Computed values

At the BEEF-vdW level, the (100) surface of CoPdSi in P4/nmm (7.0 Å film) (remark: doubtful: it includes the strain energy of another functional's geometry) shows a specific surface energy of 1.96 J/m^2.
According to DFT-PBEsol, Sn substituting for Si in HfNi2Si2 in I4/mmm (1 in 10) has a DOS within ~0.4 eV of E_F of 0.554 states/eV per atom.
At the hybrid DFT (HSE06) level, ZrTiB4 in P6/mmm shows a calculated band-gap energy of 0.00 eV.
At the DFT (r2SCAN) level, the Pd_Ir defect (site 1 of 3) in La2ScIr4Sb3 in C222, no. 21 (1 in 12) shows a substitution energy E_sub of -0.46 eV.
At the vdW-DF2 level, the P_Se defect (site 1 of 4) in In3GaSe4 in P-6m2, no. 187 (1 in 24) (remark: doubtful) shows a total spin magnetic moment of the cell of 0.131 Bohr magnetons and a maximum atom-resolved spin moment of 0.025 Bohr magnetons.
According to DFT-PBEsol, FeSb2O6 in P42/mnm, no. 136 has a mean atomic volume of 11.6 Å³/atom.
According to MACE-MPA-0 (machine-learned potential), the Ag_Pd defect (next to 8 Pd and 4 Te) in Pd5Au2Te in C2/m, no. 12 (1 in 20) has a substitution energy E_sub of 0.17 eV.
At the r2SCAN+SOC level, a neutral Hf-on-Al antisite (site 3 of 4) in ScHf2Al9 in P4/mmm (24-atom cell) shows a DOS within ~0.4 eV of E_F of 0.356 states/eV per atom.
At the DFT-PBEsol level, ScZrCo2 in Fm-3m shows a mean atomic volume of 15.1 Å³/atom.
According to DFT (r2SCAN), Be4SeTe3 in P-4m2, no. 115 has a unit cell dimension a of 3.920 Å and a lattice parameter c of 11.05 Å.
According to optB88-vdW, Cu2BiF8 in C2/m, no. 12 has a net magnetic moment μ of 0.00 μB/atom.
According to r2SCAN+SOC, the neutral Ta_W defect in HfTaW2Si2 in Fmm2, no. 42 (36-atom cell, from the pure elements) (remark: doubtful: it includes the strain energy of another functional's geometry) has a defect formation enthalpy ΔH_f of -0.82 eV.